{"compound": "lead cadmium zinc selenide (PbCd16Zn15Se32)", "space_group": "I-4m2", "method": "HSEsol", "magnetization M [Bohr magnetons per atom]": 0.00}
{"compound": "intermetallic Ce4Pd3Bi8", "space_group": "P-4m2", "method": "r2SCAN+rVV10", "maximum atomic magnetic moment μ_max [μB]": 0.95, "magnetisation μ_0M [T]": 0.00, "magnitude of the spin polarization at the Fermi level [%]": 0.00, "FM stabilisation energy against the most favourable competing order [meV per magnetic atom]": -15}
{"compound": "TaNi7", "space_group": "P-6m2", "method": "r2SCAN meta-GGA", "mass density [g/cc]": 10.91, "ΔE vs. competing phases [meV atom⁻¹]": 80, "cohesive energy E_c [eV/atom]": 5.16, "DOS at E_F [per eV per atom]": 0.96}
{"compound": "perovskite CrInO3", "method": "HSE06 hybrid DFT", "theoretical electronic band gap [eV]": 3.09}